DFT results

* La2Ru (Pnma): DFT-r2SCAN energy to give off solid La 0.47 eV per La atom